Calculated properties

r2SCAN+U gives RuFeSrO6 [P312, no. 149] (for T = 300 K) a percentage ratio of third-order to harmonic forces under classical thermal sampling of 16, a 100 × τ_4ph⁻¹/τ_total⁻¹ for heat-carrying modes of 6 and a percent of lattice heat conduction due to interband phonon tunneling of 3.
r2SCAN+rVV10 and r2SCAN gives CuAu-ordered InCuTe2 (remark: signs depend on the cell's orientation) a piezoelectric modulus d15 of -1.6 pC/N and a piezoelectric modulus d31 of -0.6 pC/N.